With BLYP, we obtain for Mn6FeGaO2 (Fm-3m) (remark: doubtful: it includes the strain energy of another functional's geometry) a formation energy of -0.42 eV per atom.